Calculated properties

Crystal; Symmetry; Theory; Remark; E_f [eV per atom]; measured
tetragonal K2RuCl4Br2; I4/mmm, #139; DFT-LDA; doubtful: it includes the strain energy of another functional's geometry; -1.32; -
tetragonal SrPt3Ga4; P4/mmm, #123; PET-OMat-S (machine-learned potential); -; -0.73; -
monoclinic Pb8Cd2SeS5Te4; Cm, #8; DFT (PBEsol); -; -0.44; -
scheelite-type CaMoO4; -; DFT (PBEsol); -; -2.59; formation enthalpy = -1544.6 kJ/mol, or -2.6681 eV/atom (298 K)
NbSn2; Fddd; SG4; -; -0.28; -
trigonal MoCoNi; P3m1, #156; MACE-MPA-0 (machine-learned potential); -; 0.20; -
Zr2In; P63/mmc; PET-OMAD-S (machine-learned potential); -; -0.31; -
Y6In2NO; Fm-3m; vdW-DF; doubtful: it includes the strain energy of another functional's geometry; -1.32; -
monoclinic Sr2SO5; C2, #5; MS1; -; -1.75; -
monoclinic Cu4Hg2PbGeS6Se2; Cm, #8; MACE-MPA-0 (machine-learned potential); -; -0.23; -
monoclinic IrRhAl6; C2/m, #12; r2SCAN meta-GGA; -; -0.73; -
TiMoSi; Pnma; vdW-DF2; doubtful: it includes the strain energy of another functional's geometry; -0.39; -